DFT results

Compound	Space group	System	Method	Remark	Result
tetragonal LaPd2O4	I41/a	neutral lanthanum-on-palladium antisite defect, 28-atom cell, from the pure elements	hybrid DFT (HSE06)	doubtful: it includes the strain energy of another functional's geometry	formation enthalpy -6.21 eV
Ag2Cu7	I4/mmm	(110) surface, 5.8 Å film	hybrid DFT (HSE06)	-	work function φ 4.42 eV
orthorhombic Mg3ZnO4(100) surface	Imm2	3.5 Å film	hybrid DFT (HSE06)	-	conduction band minimum below the vacuum level 2.34 eV
titanium dioxide(B)	C2/m	oxygen-site selenium (site 2 of 4), 1 in 24	hybrid DFT (HSE06)	-	unit cell dimension a 12.14 Å; b-axis length 3.720 Å; lattice parameter c 6.711 Å; average distance from the dopant site to its 2 nearest neighbors 2.324 Å; ΔV_atom/V_atom 2.805 %
orthorhombic Cs3H2F(001) surface	Immm	6.5 Å film	DFT-LDA	-	calculated min. direct gap 2.002 eV
Cr5B2Ge	I4/mcm	neutral Ge-on-B antisite, 32-atom cell	DFT (PBEsol)	-	density of states within about 0.4 eV of the Fermi energy 0.990 states/eV per atom
rhombohedral WSiC2	R3m	tungsten-site antimony (site 2 of 4), 25% Sb	LAK	-	density of states within about 0.4 eV of the Fermi energy 0.338 states/eV per atom
monoclinic WMo4S5Se5	Cm	isolated sheet, 1 layer	r²SCAN+D3(BJ)	-	avg. NN distance rNN 2.439 Å; thickness between the outermost atoms 3.414 Å; unit cell dimension a 3.240 Å; b-axis length 28.00 Å